Calculated properties

- GeTe2 [I-42d]: r²SCAN+rVV10 magnetic moment 0.00 μ_B/atom
- sulvanite-type copper niobium sulfide: r2SCAN formation enthalpy -0.71 eV/atom
- Cu2InAlS4 [I-4]: HSE06 volume per atom 20.1 Å^3/atom
- Zr2GeTe [R3m]: r2SCAN magnetic moment 0.00 μ_B/atom